DFT results

breakup of surface-bound CH2NH2 into surface-bound CH2NH and H fragments on (021)-oriented, Si-terminated C49 TiSi2 (crystal axes chosen so that a < c < b); RPBE//rev-vdW-DF2 (remark: the surface itself rearranges); activation barrier from the adsorbed reactant: 1.32 eV
CH3C(C)C(CH2)CH3* ⟶ CH3C(C)C(CH)CH3* + H* dissociation on the mixed Ru/Si-terminated (110) facet of RuSi (CsCl type); rev-vdW-DF2; C-H distance in the transition state (breaking bond): 1.65 Å; magnitude of the transition state's imaginary frequency (rigid slab): 752 cm-1; net Bader charge on the adsorbate in the transition state: -1.50 e; zero-point correction to the forward barrier: -0.14 eV